compound, case, theory, remark, result
transition state of silicon in-diffusion at the (111) surface of iridium, "1.7 Si per nm², connecting the most stable surface site and the most stable site between 2.15 and 4.3 Å deep", rev-vdW-DF2, the saddle leads to a state with a displaced host atom, perpendicular height of silicon measured from the outermost atoms of the clean surface -3.06 Å; shortest Si–Ir distance 2.21 Å; Bader charge on Si 2.03 e
transition state of silicon in-diffusion at the (111) surface of palladium, "1.7 Si per nm², connecting the most stable surface site and the most stable site between 2.15 and 4.3 Å deep", rev-vdW-DF2, the saddle leads to a state with a displaced host atom, perpendicular height of silicon measured from the outermost atoms of the clean surface -0.91 Å; shortest Si–Pd distance 2.22 Å; Bader charge on Si 1.56 e